{"compound": "Y2Pd", "space_group": "I4/mmm", "method": "DFT-r2SCAN", "calculated band-gap energy [eV]": 0.00}
{"compound": "CeRu₂Ge₂", "space_group": "I4/mmm", "method": "DFT-HSE06", "calculated band-gap energy [eV]": 0.00, "observed": "band gap 0 eV (a metal, no gap)"}
{"compound": "Li₃Cu₃Ta₂S₈", "space_group": "I222", "method": "DFT-r2SCAN", "calculated band-gap energy [eV]": 2.34}
{"compound": "AgHgSe", "space_group": "C2/m", "method": "DFT-HSE06", "calculated band-gap energy [eV]": 1.17}
{"compound": "Rb₃ScAs₂", "space_group": "Ibam", "method": "DFT-HSE06", "calculated band-gap energy [eV]": 1.27}
{"compound": "KMoF₆", "space_group": "Immm", "method": "r2SCAN+U", "calculated band-gap energy [eV]": 1.66}
{"compound": "Tl2PmSmSe4", "space_group": "P2/m", "method": "DFT-HSE06", "remark": "4f levels left out", "calculated band-gap energy [eV]": 1.64}
{"compound": "Rb₂ReBr₄F₂", "space_group": "C2/m", "method": "DFT-HSE06", "calculated band-gap energy [eV]": 2.76}